First-principles data

r²SCAN run on amorphous InGaZnO₄ (a-InGaZnO₄), O atom (bonded to 1 In, 1 Ga and 2 Zn; 3.15 Å from the defect) at an O vacancy holding two H (charge +2; as one H on metal and a hydroxyl; the missing O was bonded to 1 Ga and 3 Zn; nearest metals Zn at 1.8 Å, Zn at 1.9 Å, Zn at 2.7 Å, Ga at 3.1 Å and In at 3.4 Å) (remark: such values missed their lab check; a learned potential made the glass; the sign means little, as η is near 1) finished: C_Q(¹⁷O) = 1.97 MHz, asymmetry parameter η of the electric field gradient tensor = 0.96
LAK on r2SCAN geometries run on amorphous phase of In-Ga-Zn-O with 4:1:1 cation stoichiometry, O atom (bonded to 3 In and 1 Ga; 3.68 Å from the defect) at an O vacancy holding two H (charge 0; as two H on metals; the missing O was bonded to 2 In, 1 Ga and 1 Zn; nearest metals Ga at 2.0 Å, In at 2.4 Å, Zn at 2.4 Å, In at 2.5 Å and In at 3.2 Å) (remark: such values missed their lab check; a learned potential made the glass) finished: C_Q(¹⁷O) = 3.74 MHz
HSE06 on r2SCAN geometries run on a-In-Ga-O (cation ratio In:Ga = 1:2), O atom (bonded to 2 In and 2 Ga; 3.89 Å from the defect) at interstitial H (charge -1; as a hydroxyl; nearest metals In at 2.6 Å, In at 2.7 Å, Ga at 2.9 Å, Ga at 3.0 Å and Ga at 3.2 Å) (remark: such values missed their lab check; a learned potential made the glass; metals trap two of the electrons, and in HSE06 such forms are almost never as stable as charge +1; includes a lasting rearrangement of the glass) finished: C_Q(¹⁷O) = -2.71 MHz
r2SCAN with semicore states run on amorphous In-Ga oxide (In:Ga = 3:1), O atom (bonded to 3 In and 1 Ga at 1.96 to 2.33 Å), defect-free, quenched sample 2 (remark: such values missed their lab check; a learned potential made the glass) finished: C_Q(¹⁷O) = 2.74 MHz